Q: What does r²SCAN+rVV10 give for Ge3Te2Se (#164)?
A: The shear modulus is 49 GPa and the Young's modulus of elasticity is 115 GPa.

Task: estimate the r²SCAN+rVV10 result for Ta2VSe6 (#12).
Answer: average volume per atom 22.9 A^3/atom

Q: What does DFT-HSE06 give for Sc3AlO6 (#148)?
A: The theoretical smallest direct gap is 6.34 eV.

Task: estimate the r²SCAN+rVV10 result for ullmannite-type IrSbSe.
Answer: LTC in the direction of easiest heat flow at 300 K from the phonon Boltzmann equation at the r2SCAN level 18.06 W/mK and increase in lattice thermal conductivity on isotopic purification at 300 K (dispersion-corrected r2SCAN) 2.2 %

Task: estimate the DFT-HSE06 result for hafnium silicate (#141).
Answer: largest principal value of the lattice thermal conductivity tensor at 300 K (HSE06) 22.22 W/mK

Task: estimate the DFT-r2SCAN result for the (0 1 0) surface of Sc5SbSe5 (#12).
Answer: surface energy σ 0.41 J m-2

Task: estimate the DFT-r2SCAN result for the (0 1 0) surface of Hf2ZnC (#63).
Answer: surface energy σ 1.69 J m-2

Task: estimate the DFT-r2SCAN result for ZrMoN2 (#194).
Answer: average volume per atom 10.9 A^3/atom

Q: What does Boltzmann equation in r²SCAN give for CuNiF6 (#148)?
A: The fractional contribution of intermode tunnelling to κ_ph at T = 300 K from the phonon Boltzmann equation in r2SCAN is 8.24 % and the mean fractional phonon linewidth at T = 300 K from r²SCAN Boltzmann transport calculations is 3.73 %.

Task: estimate the DFT-HSE06 result for HgZrS2 (P-3m1).
Answer: theoretical smallest direct gap 0.62 eV

Task: estimate the G0W0 with the Bethe-Salpeter equation (from r²SCAN) result for perovskite calcium titanate (#62).
Answer: theoretical G0W0+BSE optical gap 3.92 eV, lowest zero-momentum exciton energy E_X (G0W0/BSE) 3.92 eV and theoretical E_b of the optical-gap exciton 0.34 eV
In the lab, it shows a band gap of 3.5 eV (powder).

Q: What does DFT-r2SCAN give for RbB6 (Pm-3m)?
A: The shear modulus is 119 GPa and the Young's modulus of elasticity is 277 GPa.